{"formula": "α-cristobalite SiO2(101) with 4.9 single silanols per nm²", "case": "reaction O-H* + Ti(C5Me5)(OMe)3 → O-Ti(OMe)3* + C5Me5H (first ligand exchange), 1.63 nm² cell", "xc": "HSE06-D3(BJ)//r2SCAN+rVV10", "calculated gap of the thin slab with its surface states (before the step) [eV]": 7.75, "highest occupied level of the slab (before the step, relative to vacuum) [eV]": -9.20, "lowest unoccupied level of the slab (before the step, relative to vacuum) [eV]": -1.44, "calculated gap of the thin slab with its surface states (at the transition state) [eV]": 4.18, "calculated gap of the thin slab with its surface states (after the step, with any gaseous product gone) [eV]": 5.95, "highest occupied level of the slab (after the step, with any gaseous product gone, relative to vacuum) [eV]": -8.03}